| Formula | Case | Theory | Remark | Result |
|---|---|---|---|---|
| a free-standing (001) film of 6 cation layers cut from polar orthorhombic (Pca21) ZrO2 | polar axis c, 1×2 cell, with 2 × (OH⁻ added on the positive face and H⁺ added on the negative face) per 53 Å² cell | HSE06 on r²SCAN+rVV10 geometries | not checked against measurements; rough, as the bare film leaves this phase | energy change from the bare film (per pair of charges put on the faces, taking up H2O, negative if favorable) -0.635 eV |
| free-standing (011) slab of polar orthorhombic (Pca21) Hf₀.₅Zr₀.₅O₂ with 8 cation layers | P along c, Hf and Zr in alternate planes, biaxial strain -3%, 1 OH⁻ on the positive polar surface and 1 H⁺ on the negative polar surface per 35 Å² cell | r²SCAN+rVV10 | not checked against measurements; the bare film is only metastable; it may have no barrier to the lower form; only metastable | energy change from the bare film (per pair of charges put on the faces, taking up H2O, negative if favorable) -4.411 eV |
| free-standing (011) slab of polar orthorhombic (Pca21) HfO₂ with 8 cation layers | polarization along c, +P face with 1 extra O²⁻ and −P face short of 1 O²⁻, per 37 Å² surface cell | one-shot HSE06 on r²SCAN+rVV10 orbitals and geometries | not checked against measurements; includes the effect of the field from its faces' net charge; the bare film is only metastable; it may have no barrier to the lower form; only metastable | energy change from the bare film (per pair of charges put on the faces, negative if favorable) 0.174 eV |